DFT results

Task: estimate the PET-OMAD-S (machine-learned potential) result for Zr<sub>4</sub>Ta<sub>4</sub>SiGe<sub>3</sub> in Pm.
Answer: ΔE<sub>f</sub> -0.72 eV/atom

Q: What does r2SCAN-L give for RhCo6Pt in P4/mmm (remark: doubtful: it includes the strain energy of another functional's geometry)?
A: The ΔE<sub>f</sub> is 0.02 eV/atom.

Q: What does PET-MAD-S 1.6 (machine-learned potential) give for Sc<sub>3</sub>GaAlSb<sub>5</sub> in Imm2?
A: The ΔE<sub>f</sub> is -0.42 eV/atom.

Task: estimate the PET-OMat-S (machine-learned potential) result for MnNi10 in C2/m.
Answer: ΔE<sub>f</sub> -0.04 eV/atom

Task: estimate the SOGGA11 result for cubic ZrO<sub>2</sub>.
Answer: ΔE<sub>f</sub> -2.98 eV/atom
Experimentally, ZrO2 (phase not stated) has a formation enthalpy of -1097.5 kJ/mol (298 K).

Q: What does MACE-MPA-0 (machine-learned potential) give for Ti<sub>5</sub>Ni<sub>6</sub>Al in Immm?
A: The ΔE<sub>f</sub> is -0.42 eV/atom.

Task: estimate the PBEsol+D3(BJ) result for Ag<sub>3</sub>CuBr<sub>8</sub> in R-3m (remark: doubtful: it includes the strain energy of another functional's geometry).
Answer: ΔE<sub>f</sub> -0.35 eV/atom

Task: estimate the rSCAN result for BaPtSi in P2<sub>1</sub>3 (remark: doubtful: it includes the strain energy of another functional's geometry).
Answer: ΔE<sub>f</sub> -1.05 eV/atom

Q: What does r²SCAN give for Ti<sub>3</sub>Si in Cmcm?
A: The ΔE<sub>f</sub> is -0.50 eV/atom.

Q: What does HSE give for NbW<sub>5</sub>Mo in Fmm2?
A: The ΔE<sub>f</sub> is -0.02 eV/atom.

Task: estimate the r²SCAN result for Mg<sub>4</sub>PtPd<sub>2</sub>Ag in R-3m.
Answer: ΔE<sub>f</sub> -0.65 eV/atom

Q: What does rev-vdW-DF2 give for Ta<sub>3</sub>Pd in Cmmm (remark: doubtful: it includes the strain energy of another functional's geometry)?
A: The ΔE<sub>f</sub> is -0.16 eV/atom.